Within r²SCAN+rVV10, monoclinic (P21/c) HfO2 with Sm on 12.5% of the cation sites and compensating vacancies on 3.12% of the O sites (stress-free, one quasi-random Hf28Sm4O62 cell) is found to have a mean Born effective charge of Sm of 4.03 e, a mean Born effective charge of Hf of 5.08 e and a mean Born effective charge of O of -2.55 e.
polar orthorhombic HfO₂ (space group 29) with cation-site Sm at 6.25% and compensating O vacancies on 1.56% of the O sublattice (stress-free, one quasi-random Hf30Sm2O63 cell) was studied in r²SCAN+rVV10, where its mean Born effective charge of Sm equals 4.09 e, its mean Born effective charge of Hf equals 5.18 e and its mean Born effective charge of O equals -2.59 e.